Simulation summary

phosphosilicate glass with one P to eight Si (modelled as Si32P4O74), reaction P-O + NH3 → P-NH2 + H-O of one molecule with one P-O bond, at one 1.56 Å bond picked as typical, with the attacked P bonded to 4 O, and the leaving O to 1 P and 1 Si at an angle of 143° to the bond | PBE0-D3(BJ) on r2SCAN+rVV10 geometries (remark: the glass is a bond-switching model; the highest of 2 saddles; the H passes by way of another atom; a higher saddle may lie on the way) | calculated gap of the cell at Γ (at the transition state) 6.62 eV
Si₄₀C₄₄H₆₀ model of a-SiC:H at 42 at% H, reaction Si-CH3 + HF → Si-F + CH4 of one molecule with one Si-CH3 bond, at one 1.88 Å bond picked for a low transition state, with the attacked Si bonded to 2 C and 2 Si, and the leaving C to 3 H and 1 Si at angles of 108°, 109° and 114° to the bond | PBE0-D3(BJ) on r2SCAN+rVV10 geometries (remark: the glass is a bond-switching model) | calculated gap of the cell at Γ (before the molecule comes) 4.35 eV | calculated gap of the cell at Γ (with the molecule beside it, before it reacts) 4.36 eV | calculated gap of the cell at Γ (at the transition state) 4.37 eV | calculated gap of the cell at Γ (in the product) 4.44 eV
methyl-terminated OSG (SiCOH) with Me/Si = 1.0 (Si₂₂C₂₂O₃₃H₆₆ cell), reaction Si-O + HF → Si-F + H-O of one molecule with one Si-O bond, for one 1.63 Å Si–O bond selected for low transition-state energy, attacked Si coordinated by 3 O and 1 C, leaving O by 2 Si, Si–O–Si angle 132° | PBE0-D3(BJ) on r2SCAN+rVV10 geometries (remark: the glass is a bond-switching model; the highest of 2 saddles; a higher saddle may lie on the way) | calculated gap of the cell at Γ (at the transition state) 7.67 eV
vitreous AlN, reaction Al-N + NH3 → Al-NH2 + H-N of one molecule with one Al-N bond, one representative bond of length 1.9 Å between the attacked Al (bound to 4 N) and the departing N (bound to 4 Al, at 112°, 116° and 121° to the bond) | PBE0-D3(BJ) on r2SCAN+rVV10 geometries (remark: a learned potential made the glass; the attacked bond doesn't fully break) | calculated gap of the cell at Γ (at the transition state) 4.42 eV | calculated gap of the cell at Γ (in the product) 4.60 eV
amorphous HfSiO4, reaction Hf-O + H2 → Hf-H + H-O of one molecule with one Hf-O bond, at one 2.24 Å bond picked as typical, with the attacked Hf bonded to 6 O, and the leaving O to 1 Si and 2 Hf at angles of 104° and 127° to the bond | PBE0-D3(BJ) on r2SCAN+rVV10 geometries (remark: a learned potential made the glass) | calculated gap of the cell at Γ (before the molecule comes) 6.71 eV | calculated gap of the cell at Γ (with the molecule beside it, before it reacts) 6.73 eV
amorphous SiOCN with 11 at.% H (Si₄₀O₄₀N₁₈C₁₀H₁₄ model), reaction Si-C + H2O → Si-OH + H-C of one molecule with one Si-C bond, at one 1.98 Å bond picked for a low transition state and for a low product, with the attacked Si bonded to 2 O, 1 N and 1 C, and the leaving C to 2 H and 2 Si at angles of 97°, 109° and 140° to the bond | PBE0-D3(BJ) on r2SCAN+rVV10 geometries (remark: the glass is a bond-switching model) | calculated gap of the cell at Γ (before the molecule comes) 6.46 eV | calculated gap of the cell at Γ (with the molecule beside it, before it reacts) 6.51 eV | calculated gap of the cell at Γ (at the transition state) 5.94 eV | calculated gap of the cell at Γ (in the product) 6.56 eV
methylated silica glass (SiCOH) with three Si atoms for every two methyl groups (simulation cell Si₂₇C₁₈O₄₅H₅₄), reaction Si-O + H2 → Si-H + H-O of one molecule with one Si-O bond, attack at the Si of one SiO3C1 unit, 1.64 Å bond taken as typical, leaving O shared by 2 Si with a bridging angle of 134° | PBE0-D3(BJ) on r2SCAN+rVV10 geometries (remark: the glass is a bond-switching model) | calculated gap of the cell at Γ (before the molecule comes) 7.88 eV | calculated gap of the cell at Γ (with the molecule beside it, before it reacts) 7.94 eV | calculated gap of the cell at Γ (at the transition state) 6.61 eV | calculated gap of the cell at Γ (in the product) 7.76 eV
vitreous Zr₂Al₂O₇, reaction Al-O + H2O → Al-OH + H-O of one molecule with one Al-O bond, at one 1.79 Å bond selected for low product energy, attacked Al coordinated by 4 O, leaving O by 2 Al and 1 Zr, its other bonds at 112° and 135° to the breaking bond | r2SCAN+rVV10 (remark: a learned potential made the glass; the molecule falls apart with no barrier; the attacked bond doesn't fully break) | calculated gap of the cell at Γ (in the product) 4.23 eV
ZrO₂ in non-crystalline form, reaction Zr-O + H2 → Zr-H + H-O of one molecule with one Zr-O bond, for cleavage of one 2.07 Å bond selected for a low transition-state energy, where the attacked Zr has 6 O neighbors and the departing O has 3 Zr neighbors, with angles of 126° and 129° to the bond at that O | PBE0-D3(BJ) on r2SCAN+rVV10 geometries (remark: a learned potential made the glass; the attacked bond doesn't fully break) | calculated gap of the cell at Γ (in the product) 5.33 eV
hydrogenated amorphous silicon carbonitride (SiCN:H) with 39% H (modelled as Si36N22C28H54), reaction Si-CH3 + HCl → Si-Cl + CH4 of one molecule with one Si-CH3 bond, at one 1.87 Å bond picked as typical, with the attacked Si bonded to 4 C, and the leaving C to 3 H and 1 Si at angles of 111°, 111° and 112° to the bond | PBE0-D3(BJ) on r2SCAN+rVV10 geometries (remark: the glass is a bond-switching model; a higher saddle may lie on the way) | calculated gap of the cell at Γ (at the transition state) 5.37 eV
vitreous MgSiO₃, reaction Mg-O + H2O → Mg-OH + H-O of one molecule with one Mg-O bond, one reaction site selected for a low transition state, bond length 1.91 Å, 5 O on the attacked Mg, 1 Si and 2 Mg on the leaving O, angles to that bond at O of 88° and 170° | r2SCAN+rVV10 (remark: a learned potential made the glass; the attacked bond doesn't fully break) | calculated gap of the cell at Γ (at the transition state) 4.44 eV | calculated gap of the cell at Γ (in the product) 4.48 eV
amorphous ZrSiO4, reaction Si-O + H2O → Si-OH + H-O of one molecule with one Si-O bond, at one 1.64 Å bond picked as typical, with the attacked Si bonded to 4 O, and the leaving O to 1 Si and 2 Zr at angles of 113° and 132° to the bond | PBE0-D3(BJ) on r2SCAN+rVV10 geometries (remark: a learned potential made the glass) | calculated gap of the cell at Γ (before the molecule comes) 6.17 eV | calculated gap of the cell at Γ (with the molecule beside it, before it reacts) 6.24 eV | calculated gap of the cell at Γ (in the product) 6.08 eV
amorphous SiBCN with 8 at.% H (Si₂₈B₂₄N₅₄C₈H₁₀ model), reaction Si-N + HF → Si-F + H-N of one molecule with one Si-N bond, bond selected as typical, Si–N distance 1.78 Å, first shell of 4 N for the attacked Si and 3 Si for the leaving N, Si–N–Si angles involving the bond 111°, 122° | PBE0-D3(BJ) on r2SCAN+rVV10 geometries (remark: the glass is a bond-switching model; this glass's gap and easiest reactions may be those of defects) | calculated gap of the cell at Γ (before the molecule comes) 4.30 eV | calculated gap of the cell at Γ (with the molecule beside it, before it reacts) 4.37 eV | calculated gap of the cell at Γ (at the transition state) 4.32 eV | calculated gap of the cell at Γ (in the product) 4.29 eV
amorphous sp²-bonded BN, reaction B-N + HF → B-F + H-N of one molecule with one B-N bond, at one 1.44 Å bond picked as typical, with the attacked B bonded to 3 N, and the leaving N to 3 B at angles of 104° and 120° to the bond | PBE0-D3(BJ) on r2SCAN+rVV10 geometries (remark: the glass is a bond-switching model; the molecule falls apart with no barrier) | calculated gap of the cell at Γ (in the product) 4.50 eV
vitreous In₂O₃, reaction In-O + H2O → In-OH + H-O of one molecule with one In-O bond, one representative bond of length 2.15 Å between the attacked In (bound to 5 O) and the departing O (bound to 4 In, at 96°, 102° and 110° to the bond) | PBE0-D3(BJ) on r2SCAN+rVV10 geometries (remark: a learned potential made the glass) | calculated gap of the cell at Γ (before the molecule comes) 2.83 eV
silicon-rich hydrogenated amorphous silicon nitride (SiN:H) with 13% H (modelled as Si52N56H16), reaction Si-N + NH3 → Si-NH2 + H-N of one molecule with one Si-N bond, at one 1.78 Å bond picked for a low transition state, with the attacked Si bonded to 3 N and 1 Si, and the leaving N to 3 Si at angles of 103° and 113° to the bond | PBE0-D3(BJ) on r2SCAN+rVV10 geometries (remark: the glass is a bond-switching model) | calculated gap of the cell at Γ (before the molecule comes) 3.99 eV | calculated gap of the cell at Γ (with the molecule beside it, before it reacts) 3.95 eV | calculated gap of the cell at Γ (at the transition state) 3.95 eV | calculated gap of the cell at Γ (in the product) 3.95 eV